First-principles data

Within r2SCAN+rVV10, tetragonal CaIn<sub>2</sub>Bi in I-4m2 is found to have a principal EFG component V<sub>zz</sub> at the Ca site of -0.25 ×10²¹ V/m², an EFG asymmetry parameter η at the Ca site of 0.00, an absolute value of eQV_zz/h at the calcium nucleus of 0.246 MHz, a highest ν<sub>NQR</sub>(Ca) of 0.053 MHz, a principal EFG component V<sub>zz</sub> at the Bi site of -10.9 ×10²¹ V/m² and an EFG asymmetry parameter η at the Bi site of 0.00.
orthorhombic Y<sub>2</sub>NiPtAl<sub>4</sub> in Amm2 was studied in r2SCAN meta-GGA, where its optical dielectric constant (real part, 633 nm) equals -1.5 and its Im(ε) at 633 nm equals 21.
monoclinic Cs<sub>3</sub>GaS<sub>3</sub> in C2/m was studied in r2SCAN with spin–orbit coupling, where its energy separation of the spin-split valence bands equals 0.00 meV, its linear spin-splitting coefficient for holes equals 0.00 eV Å, its spin-orbit-induced spin splitting in the conduction band equals 0.00 meV and its conduction-band spin-splitting constant α equals 0.00 eV Å.
monoclinic C<sub>2</sub>H<sub>10</sub>N<sub>2</sub>O<sub>6</sub>P<sub>2</sub>Zn<sub>2</sub> in P2<sub>1</sub>/c was studied in r2SCAN+rVV10, where its Pugh's ratio B/G equals 2.47, its longitudinal speed of sound equals 4.53 km s⁻¹, its transverse sound velocity equals 2.32 km s⁻¹, its mean sound speed equals 2.60 km s⁻¹, its Debye temp. equals 361 K and its κ<sub>min</sub> equals 1.1 W/mK.